Task: estimate the SG4 result for the (001) surface of Zn6Cu5Pt (space group Immm, no. 71) (17.2 Å film).
Answer: density of states within about 0.2 eV of the Fermi level 0.337 states/eV per atom